DFT results

Q: What does r²SCAN molecular dynamics give for the recoil ejection of H from the surface of Ge(100)-(2×1), with one H on each dimer atom (kick 25° from the outward normal at a random open azimuth to the H atom, which has 1 H-Ge bond to the surface and is outermost, 1.28 nm² cell at 0 K, one trajectory after a recoil of 3.262 eV)?
A: The restoring force on H at 2.73 fs is 2.46 eV/Å, the restoring force on H at 6.02 fs is 1.28 eV/Å and the restoring force on H at 12.08 fs is 0.44 eV/Å.